Calculated properties

Within r²SCAN, ZnWN₂ (P6₃/mmc) is found to have a lattice thermal conductivity in its best direction at 300 K by the Boltzmann equation in r2SCAN of 22.28 W/(m K).
InGaS₂ (Pnma) (temperature: 300) was studied in r2SCAN+rVV10, where its lattice thermal conductivity in its best direction at 300 K by the Boltzmann equation in r2SCAN equals 10.02 W/(m K), its mean lattice thermal conductivity with one isotope of each element at 300 K by the Boltzmann equation in r2SCAN equals 5.97 W/(m K), its share of the heat-carrying phonons' scattering that is by four-phonon collisions at 300 K by the Boltzmann equation in r2SCAN equals 7.0 %, its free path beyond which half of the heat is carried at 300 K by the Boltzmann equation in r2SCAN equals 88.1 nm, its lattice thermal conductivity along a at 300 K by the Boltzmann equation in r2SCAN equals 2.79 W/(m K) and its lattice thermal conductivity along b at 300 K by the Boltzmann equation in r2SCAN equals 10.02 W/(m K).